At the HSE03 level, cubic CaF<sub>2</sub> ((110) in-plane biaxial strain of -3%) shows a m<sub>e</sub>* of 0.56 m_0.